crystal	case	functional	remark	EB(Hf 4f7/2) − EB(substrate Hf 4f7/2) [eV]
bare monoclinic HfO2(-111)	surface Hf atom (bonded to 6 O, and to O and C of the adsorbate; 0.9 Å below the adsorbate-free surface's top heavy atom) beside intact adsorbed CO2, coverage 0.76 per nm²	PBEsol ΔSCF on r2SCAN+rVV10 geometries	its lab check passed, but had no case like this; less sure for a transition metal in a compound	0.29